Calculated properties

Calculations on Zr on C's site in C (Fd-3m) (neutral) with DFT (PBEsol) (remark: from a small supercell, whose images affect the defect strongly) yield an on-site force constant of Zr along the softest direction of 25.3 eV/Å², an intermediate principal value of the onsite force-constant tensor Φ_ii of the zirconium atom of 62.4 eV/Å² and a Zr self-force constant along the stiffest principal axis of 62.4 eV/Å².

Calculations on the reaction O-H* + Hf(NMe2)4 → O-Hf(NMe2)3* + HNMe2 (first ligand exchange) on 4H-SiC(0001), with one OH on each top Si atom (0.98 nm² cell) with HSE06-D3(BJ)//r2SCAN+rVV10 (remark: r2SCAN+rVV10 missed its lab check on barriers; a barrierless path may exist; a lower path may exist; on the hexagonally stacked one of this polytype's two terraces; other bonds change too) yield an E_b,rev referenced to the adsorbed products of 1.21 eV.

With B2GP-PLYP-D3(BJ)//ωB97X-D3(BJ), we obtain for gaseous HNEt2 (name: diethylamine) a first vertical ionization energy of 8.69 eV and an adiabatic ionization energy of 7.94 eV.

With CCSD(T)//ωB97X-D3(BJ), we obtain for the reaction WF(OH)(g) + e⁻ → WF⁺(g) + OH(g) + 2e⁻ (remark: not checked against measurements; a ground state's spin is unsure) a 0 K thermochemical limit for the reaction of 13.42 eV.